Q: What does B3LYP-D4/C-PCM with 12 explicit outer waters give for the aqueous species MoO2(OH)(H2O)3⁺ (octahedral, spin multiplicity 1)?
A: The mean Mo–oxo bond distance is 1.710 Å, the ⟨r(Mo–OOH)⟩ is 1.865 Å, the mean Mo–O(aqua) distance is 2.211 Å, the avg. no. of H-bonds donated to outer H₂O is 7 and the average number of HBs accepted from the outer solvating waters is 2.3.